Compound; Space group; Case; Method; Remark; Result
Rh2Zn4GeSi; P-6m2, No. 187; neutral germanium interstitial (Ge_i), 32-atom supercell; hybrid DFT (HSE06); doubtful: the average over energy may be far from the value at the Fermi level itself, and can even change the other way; density of states within about 0.4 eV of the Fermi level 0.190 states/eV per atom
Mg2Cd5HgS8; Fmm2; -; DFT (r2SCAN); -; volume 24.8 Å³/atom